{"compound": "La2CuAu3Sn4", "space_group": "P-4m2", "method": "LDA", "density of states within about 0.2 eV of the Fermi level [states/eV per atom]": 0.399}
{"compound": "Ti2Se", "space_group": "P63/mmc, no. 194", "system": "in the Hf2Se lattice", "method": "AM05", "density of states within about 0.2 eV of the Fermi level [states/eV per atom]": 0.815}
{"compound": "TiRuNi3Al3", "space_group": "Amm2, no. 38", "system": "-1.6% [100] uniaxial strain", "method": "r²SCAN", "density of states within about 0.2 eV of the Fermi level [states/eV per atom]": 0.616, "energy relative to the unstrained cell [meV/atom]": 2.646, "uniaxial stress, positive in tension [GPa]": -3.905}
{"compound": "Mo2GeSe6", "space_group": "C2/m, no. 12", "method": "rev-vdW-DF2", "density of states within about 0.2 eV of the Fermi level [states/eV per atom]": 0.304}
{"compound": "Ca2FePbO6", "space_group": "I4/m", "system": "on the lattice of Sr2FePbO6", "method": "vdW-DF-cx", "density of states within about 0.2 eV of the Fermi level [states/eV per atom]": 0.305, "spin polarisation near the Fermi level [%]": -35.36, "largest spin moment on one atom [μB]": 2.409}
{"compound": "Y3CoAl3Si2", "space_group": "P-62m, no. 189", "method": "LDA", "density of states within about 0.2 eV of the Fermi level [states/eV per atom]": 0.288}
{"compound": "HfTa3Si2Ge2", "space_group": "Pm, no. 6", "method": "PBEsol", "density of states within about 0.2 eV of the Fermi level [states/eV per atom]": 0.550}
{"compound": "ordered Cd0.8Hg0.2S", "space_group": "R-3m, no. 166", "system": "in the Pb4HgS5 lattice", "method": "PBEsol", "density of states within about 0.2 eV of the Fermi level [states/eV per atom]": 0.402}
{"compound": "ditungsten nitride (W2N)", "space_group": "P-31m, no. 162", "system": "in the Cr2N lattice", "method": "LDA", "density of states within about 0.2 eV of the Fermi level [states/eV per atom]": 0.400}
{"compound": "NbRu2Zn", "space_group": "Fm-3m, no. 225", "method": "WC", "density of states within about 0.2 eV of the Fermi level [states/eV per atom]": 0.890, "mean Fermi velocity [10⁵ m/s]": 3.505}
{"compound": "Fe5Si", "space_group": "P-3m1, no. 164", "system": "(0001) plane strained biaxially by -0.5%", "method": "LDA", "density of states within about 0.2 eV of the Fermi level [states/eV per atom]": 1.065, "spin polarisation near the Fermi level [%]": 21.55, "largest spin moment on one atom [μB]": 2.256}
{"compound": "CaInVF6", "space_group": "P312", "method": "PBEsol", "density of states within about 0.2 eV of the Fermi level [states/eV per atom]": 0.904, "spin polarisation near the Fermi level [%]": 100, "largest spin moment on one atom [μB]": 1.855}
{"compound": "LaCoAs", "space_group": "I41md", "method": "LDA", "density of states within about 0.2 eV of the Fermi level [states/eV per atom]": 1.024}
{"compound": "NiCuAl2", "space_group": "Imm2, no. 44", "system": "(001) plane strained biaxially by +3%", "method": "MS-B86bl", "density of states within about 0.2 eV of the Fermi level [states/eV per atom]": 0.391, "mean Fermi velocity [10⁵ m/s]": 6.474}
{"compound": "Cu5Zn2Ga", "space_group": "I4/mmm, no. 139", "system": "+3.6% [110] uniaxial strain", "method": "v2-sregTM", "density of states within about 0.2 eV of the Fermi level [states/eV per atom]": 0.271}
{"compound": "Mg4Pt2PdIn", "space_group": "R-3m", "system": "on the lattice of Mg4Pt2PdAg", "method": "r²SCAN", "density of states within about 0.2 eV of the Fermi level [states/eV per atom]": 0.256, "shear modulus (Hill average) [GPa]": 41.07, "Young's modulus (Hill average) [GPa]": 110.9, "elastic constant C11 [GPa]": 204.5, "elastic constant C12 [GPa]": 95.13, "elastic constant C13 [GPa]": 69.74}